Compound, Space group, Theory, Elastic constant C13 [GPa], Elastic constant C33 [GPa], Elastic constant C44 [GPa], Poisson's ratio (Hill average), Longitudinal speed of sound in a polycrystal [km/s], Transverse speed of sound in a polycrystal [km/s]
HgZn4Te5, I-4m2, GGA-PBEsol, 39.36, 66.38, 28.88, 0.307, 3.508, 1.852
Pt2CuIn, I4/mmm, GGA-PBEsol, 172.3, 252.7, 74.73, 0.357, 4.255, 2.003